hydroxyl-terminated wurtzite ZnO(0001) with bridging OH at a surface density of 5.6 nm⁻², surface Zn atom (bonded to 3 O, and to N of the adsorbate; 1.1 Å below the adsorbate-free surface's top heavy atom; one of 2 alike) beside the adsorbed product of the step O-H* + ZrCp(NMe2)3 → O-Zr(C5H5)(NMe2)2* + HNMe2, adsorbed at an areal density of 0.92/nm²; r²SCAN ΔSCF on r²SCAN+rVV10 geometries (remark: its lab check passed, but had no case like this; the slab has an unscreened polarization field; the product may have lower forms); core-hole screening contribution to the Zn 2p3/2 BE shift relative to the substrate signal: -0.06 eV